Computed values

| Formula | Symmetry | System | Theory | Remark | Result |
|---|---|---|---|---|---|
| RuSn₂ | I4/mcm | cadmium at the ruthenium position, 1 in every 8 substituted | mBEEF | doubtful: it includes the strain energy of another functional's geometry | substitution energy E_sub 0.55 eV |
| Ba₂PtZn₂ | C2/m | gold at the platinum position, 1 in every 6 substituted | HSE06 | - | average DOS within approximately ±0.4 eV of the Fermi level 0.568 states/eV per atom |
| Ca₂RhAgN | P4/mmm | - | r²SCAN+SOC | - | atomic volume 19.1 A^3/atom |
| Fe₃Al₅ | P4/mmm | - | r²SCAN+rVV10 | - | atomic volume 12.2 A^3/atom |
| InAl3AsSb3 | Amm2 | neutral Al-on-In antisite, 32-atom cell, from the pure elements | rMS-RPBEl | doubtful: it includes the strain energy of another functional's geometry | defect formation enthalpy ΔHf -0.31 eV |
| Cu2InAlS4 | I-42m | (100) surface, 8.1 Å film | HSE06 | - | ionization potential (IP) 5.43 eV |
| ScGa3Al2N6 | R3 | neutral Al vacancy (site 1 of 2), 48-atom cell | HSE06 | - | calculated width of the largest electronic gap close to EF 1.777 eV; calculated ε(lowest unoccupied) − ε(highest occupied) 0.744 eV; net spin magnetisation per cell 3 μ_B; largest single-site spin moment (m_max) 0.581 μ_B |
| HfTiTeS₂Se | P1 | - | LDA | doubtful: it includes the strain energy of another functional's geometry | enthalpy of mixing ΔH_mix from the Cm end members HfTiS₃Se and HfTiTe₃Se 23.06 meV atom⁻¹ |